Simulation summary

r2SCAN run on Sc2ZrAg6 intermetallic [C2/m] finished: quadrupole coupling size (Zr) = 8.38 MHz, highest NQR line (Zr) = 2.24 MHz
r2SCAN+rVV10 run on cesium potassium lithium bromide (CsKLiBr3) [Cmcm] finished: quadrupole coupling size (K) = 1.22 MHz, highest NQR line (K) = 0.635 MHz, field gradient Vzz (Li) = -0.081 ×10²¹ V/m², field gradient's asymmetry (Li) = 0.02, quadrupole coupling size (Li) = 0.078 MHz, highest NQR line (Li) = 0.039 MHz
r2SCAN run on Ti2Mn3Co intermetallic [R-3m] finished: quadrupole coupling size (Mn) = 30.1 MHz, highest NQR line (Mn) = 9.02 MHz, field gradient Vzz (Co) = -5.59 ×10²¹ V/m², field gradient's asymmetry (Co) = 0.00, quadrupole coupling size (Co) = 56.8 MHz, highest NQR line (Co) = 12.2 MHz
r2SCAN run on Y4ZnN2S [P-6m2] finished: quadrupole coupling size (N) = 0.029 MHz, highest NQR line (N) = 0.021 MHz, field gradient Vzz (S) = 2.53 ×10²¹ V/m², field gradient's asymmetry (S) = 0.00, quadrupole coupling size (S) = 4.24 MHz, highest NQR line (S) = 2.12 MHz
r2SCAN+U run on calcium vanadium oxide (CaV2O4) [C222_1] finished: quadrupole coupling size (V) = 7.30 MHz, highest NQR line (V) = 1.47 MHz
r2SCAN run on calcium scandium nickel arsenide (Ca2ScNi3As4) [P-4m2] finished: quadrupole coupling size (Sc) = 3.91 MHz, highest NQR line (Sc) = 0.838 MHz
r2SCAN run on barium lanthanum tantalum nitride (BaLa2Ta2N6) [I4/mmm] finished: quadrupole coupling size (La) = 75.1 MHz, highest NQR line (La) = 16.1 MHz, field gradient Vzz (Ta) = 51.1 ×10²¹ V/m², field gradient's asymmetry (Ta) = 0.00, quadrupole coupling size (Ta) = 3919 MHz, highest NQR line (Ta) = 840 MHz
r2SCAN+U run on LiMn(HPO4)2 [P2_12_12] finished: quadrupole coupling size (Mn) = 24.2 MHz, highest NQR line (Mn) = 7.02 MHz, field gradient Vzz (H) = 2.39 ×10²¹ V/m², field gradient's asymmetry (H) = 0.18, quadrupole coupling size (H) = 0.165 MHz, highest NQR line (H) = 0.131 MHz
r2SCAN run on CaNiCu2 intermetallic [R-3m] finished: quadrupole coupling size (Ni) = 3.35 MHz, highest NQR line (Ni) = 1.68 MHz, field gradient Vzz (Cu) = 5.06 ×10²¹ V/m², field gradient's asymmetry (Cu) = 0.00, quadrupole coupling size (Cu) = 26.9 MHz, highest NQR line (Cu) = 13.5 MHz
r2SCAN run on Ca2ThH8 [Immm] finished: quadrupole coupling size (Th) = 950 MHz, highest NQR line (Th) = 285 MHz
r2SCAN run on Sr2Rh4Ge3Sb [P-4m2] finished: quadrupole coupling size (Sb) = 243 MHz, highest NQR line (Sb) = 72.8 MHz
r2SCAN run on cesium potassium palladium fluoride (CsKPdF6) [P3m1] finished: quadrupole coupling size (K) = 0.558 MHz, highest NQR line (K) = 0.279 MHz
r2SCAN run on LaGaAl intermetallic [C2/m] finished: quadrupole coupling size (Ga) = 18.0 MHz, highest NQR line (Ga) = 9.13 MHz, field gradient Vzz (Al) = 0.83 ×10²¹ V/m², field gradient's asymmetry (Al) = 0.11, quadrupole coupling size (Al) = 2.95 MHz, highest NQR line (Al) = 0.884 MHz
r2SCAN+rVV10 run on rubidium lithium strontium bromide (Rb2LiSrBr5) [Cmc2_1] finished: quadrupole coupling size (Sr) = 21.4 MHz, highest NQR line (Sr) = 3.32 MHz
r2SCAN run on cerium nickel ruthenium boride (CeNiRu2B2) [Cmmm] finished: quadrupole coupling size (Ru) = 77.8 MHz, highest NQR line (Ru) = 21.2 MHz, field gradient Vzz (B) = 0.31 ×10²¹ V/m², field gradient's asymmetry (B) = 0.25, quadrupole coupling size (B) = 0.302 MHz, highest NQR line (B) = 0.152 MHz
r2SCAN+rVV10 run on TiNF (titanium nitride fluoride) [Pmmn] finished: quadrupole coupling size (N) = 0.200 MHz, highest NQR line (N) = 0.156 MHz, field gradient Vzz (F) = -3.99 ×10²¹ V/m², field gradient's asymmetry (F) = 0.93